Calculated properties

Crystal & System & Functional & Remark & Result \\
\hline
Co(0001) (clean surface) & reaction Ru(tmm)(CO)3 → Ru(tmm)(CO)2* + CO* (Ru(tmm)(CO)3 = tricarbonyl(trimethylenemethane)ruthenium) at a full inhibitor layer of acetylacetone (enol) (bound by Hacac → C5H7O2* + ½ H2; 2.7 per nm²), less one molecule per cell,, 1.47 nm² cell & rev-vdW-DF2//r2SCAN+rVV10 & not checked against measurements; a higher saddle may lie on the way; from a constrained structure, not a true saddle & transition-state energy (relative to the separated reactants) -1.53 eV; activation barrier (from the adsorbed state) 0.56 eV; shift of the transition-state energy by the inhibitor (inhibited less uninhibited surface, each at its best site) 0.88 eV \\
a-SiO2 with 4.1 OH/nm² & etch step (*O)3Si(OH) + HF(g) + HF(g) → (*O)2SiF(OH) + *OH + HF(g) (HF breaking the Si-O back bond, with a second HF as the proton's relay), at a site where one Si atom starts bonded to O at 1.60, O at 1.63, O at 1.64, O at 1.64 Å, 1.45 nm² cell & ωB97M-V//r2SCAN+rVV10 with a CCSD(T) cluster correction & not checked against measurements; a better way to the gas may need less; one patch of a glass that a learned potential made; one site of one small amorphous model; the surface is metastable, as it has a lower form & desorption energy of the gaseous product 0.22 eV \\